Computed values

At the r²SCAN+U level, MoCrO3 in R-3, no. 148 shows a theoretical density of 6.02 g/cm³ and a formation energy with respect to competing phases of 2 meV per atom.
According to PBE, Fe2RaAsP in I4mm, no. 107 has a theoretical density of 7.48 g/cm³, a cohesive energy of the solid of 4.14 eV atom⁻¹ and a total DOS at the Fermi energy of 0.46 per eV per atom.
At the r²SCAN+U level, VCrO3 in R3m, no. 160 shows a theoretical density of 4.82 g/cm³, a formation energy with respect to competing phases of 147 meV per atom and a total DOS at the Fermi energy of 0.26 per eV per atom.
According to r2SCAN, Co2LaAs2 in I4/mmm, no. 139 has a theoretical density of 7.82 g/cm³, a formation energy with respect to competing phases of 59 meV per atom, a cohesive energy of the solid of 4.58 eV atom⁻¹ and a total DOS at the Fermi energy of 0.52 per eV per atom.
At the r2SCAN level, CoMnSe2 in I-42d shows a theoretical density of 4.92 g/cm³, a formation energy with respect to competing phases of 5 meV per atom and a cohesive energy of the solid of 3.87 eV atom⁻¹.
At the r2SCAN level, AlSr2BaO4F in I4/mcm, no. 140 shows a theoretical density of 5.26 g/cm³, a formation energy with respect to competing phases of -12 meV per atom and a cohesive energy of the solid of 5.75 eV atom⁻¹.
According to r2SCAN, NiMnN in P4/mmm has a theoretical density of 7.01 g/cm³, a cohesive energy of the solid of 4.60 eV atom⁻¹ and a total DOS at the Fermi energy of 0.233 per eV per atom.
According to r2SCAN, Co5Fe4Mn in C2/m, no. 12 has a theoretical density of 8.27 g/cm³, a formation energy with respect to competing phases of -1 meV per atom, a cohesive energy of the solid of 4.79 eV atom⁻¹ and a total DOS at the Fermi energy of 0.17 per eV per atom.
At the r2SCAN level, MnThSiO in P4/nmm, no. 129 shows a theoretical density of 7.96 g/cm³, a formation energy with respect to competing phases of 80 meV per atom, a cohesive energy of the solid of 6.06 eV atom⁻¹ and a total DOS at the Fermi energy of 0.09 per eV per atom.
At the r2SCAN level, Co5Ta3B2 in P4/mbm, no. 127 shows a theoretical density of 12.40 g/cm³, a cohesive energy of the solid of 6.36 eV atom⁻¹ and a total DOS at the Fermi energy of 0.46 per eV per atom.
At the r2SCAN level, KCaBi in P4/nmm shows a theoretical density of 3.91 g/cm³ and a formation energy with respect to competing phases of -76 meV per atom.
At the r2SCAN level, Ni3CuO4 in P4/mmm, no. 123 shows a theoretical density of 6.93 g/cm³, a cohesive energy of the solid of 4.66 eV atom⁻¹ and a total DOS at the Fermi energy of 0.177 per eV per atom.
According to r2SCAN, ZnNiMn in P4mm, no. 99 has a theoretical density of 7.79 g/cm³, a formation energy with respect to competing phases of 19 meV per atom, a cohesive energy of the solid of 3.33 eV atom⁻¹ and a total DOS at the Fermi energy of 0.26 per eV per atom.
At the r2SCAN level, MnKTe2 in I-4m2, no. 119 shows a theoretical density of 4.31 g/cm³, a formation energy with respect to competing phases of 127 meV per atom, a cohesive energy of the solid of 2.90 eV atom⁻¹ and a total DOS at the Fermi energy of 0.38 per eV per atom.
In the lab, Li2HfO3 (Cc) shows a density of 6.54 g/cm³ (directly measured, not X-ray density). At the PBE level, lithium metahafnate in C2/c, no. 15 shows a theoretical density of 6.49 g/cm³, a formation energy with respect to competing phases of -19 meV per atom and a cohesive energy of the solid of 5.93 eV atom⁻¹.
According to r2SCAN, ThLi2O3 in C2/c, no. 15 has a theoretical density of 5.71 g/cm³, a formation energy with respect to competing phases of 186 meV per atom and a cohesive energy of the solid of 5.84 eV atom⁻¹.
In the lab, KMnCl3 (tetragonal perovskite) shows a density of 2.67 g/cm³ (flotation in toluene). At the r²SCAN+U level, potassium manganese trichloride in Pm-3m, no. 221 shows a theoretical density of 2.62 g/cm³ and a formation energy with respect to competing phases of 22 meV per atom.
According to r2SCAN, Fe2Ba3O5F2 in I4/mmm, no. 139 has a theoretical density of 5.78 g/cm³ and a cohesive energy of the solid of 5.36 eV atom⁻¹.
According to r2SCAN, BaMgGeO4 in I-4 has a theoretical density of 4.33 g/cm³, a formation energy with respect to competing phases of 85 meV per atom and a cohesive energy of the solid of 5.28 eV atom⁻¹.
According to r2SCAN, B2 RuHf in Pm-3m, no. 221 has a theoretical density of 13.77 g/cm³, a formation energy with respect to competing phases of -289 meV per atom, a cohesive energy of the solid of 7.19 eV atom⁻¹ and a total DOS at the Fermi energy of 0.17 per eV per atom.
At the r2SCAN level, CmNiSnH2 in P6_3/mmc, no. 194 shows a theoretical density of 10.36 g/cm³, a formation energy with respect to competing phases of 16 meV per atom, a cohesive energy of the solid of 3.78 eV atom⁻¹ and a total DOS at the Fermi energy of 0.27 per eV per atom.
Experiment gives FeF3 (R-3c) a density of 3.52 g/cm³ (293 K). According to r²SCAN+U, FeF3 in Pm-3m has a theoretical density of 3.27 g/cm³ and a formation energy with respect to competing phases of 9 meV per atom.
According to PBE, Mn5Ir2PtTe2 in P4/nmm has a theoretical density of 9.55 g/cm³, a formation energy with respect to competing phases of 1 meV per atom, a cohesive energy of the solid of 4.74 eV atom⁻¹ and a total DOS at the Fermi energy of 0.38 per eV per atom.
Experiment gives CoBr2 (P-3m1) a density of 4.91 g/cm³ (hexagonal, 298 K) and a cohesive energy of 2.99 eV per atom (heats of formation). At the r2SCAN level, CdI2-type cobalt dibromide shows a theoretical density of 4.71 g/cm³, a formation energy with respect to competing phases of -197 meV per atom and a cohesive energy of the solid of 3.11 eV atom⁻¹.
At the r2SCAN level, BaLuMgO5B in P4bm, no. 100 shows a theoretical density of 6.63 g/cm³, a formation energy with respect to competing phases of 95 meV per atom and a cohesive energy of the solid of 6.31 eV atom⁻¹.
When NaFeO2 (phase not stated) is measured, the density is 4.05 g/cm³. At the r²SCAN+U level, NaFeO2 in I-42d shows a theoretical density of 3.42 g/cm³ and a formation energy with respect to competing phases of 13 meV per atom.
According to r²SCAN+U, Fe2TeO6 in P42/mnm has a theoretical density of 5.72 g/cm³ and a formation energy with respect to competing phases of -97 meV per atom.
At the r2SCAN level, BaLaMgO5B in P4bm, no. 100 shows a theoretical density of 5.51 g/cm³, a formation energy with respect to competing phases of 14 meV per atom and a cohesive energy of the solid of 6.30 eV atom⁻¹.